First-principles data

clean a-Al2O3 slab, surface Al atom (bonded to 5 O; 2.4 Å below the adsorbate-free surface's top heavy atom) beside intact adsorbed HfCl4, coverage 0.90 × 10¹⁴ cm⁻² by r2SCAN ΔSCF on r2SCAN+rVV10 geometries (remark: its lab check passed, but had no case like this; one small patch, and a learned potential made the glass; at best metastable, as a reacted form is lower) -> core-level Al 2p3/2 binding-energy shift (relative to the substrate's own line) 0.31 eV, initial-state part of the Al 2p3/2 shift (relative to the substrate's own line) 0.22 eV, final-state (screening) part of the Al 2p3/2 shift (relative to the substrate's own line) 0.09 eV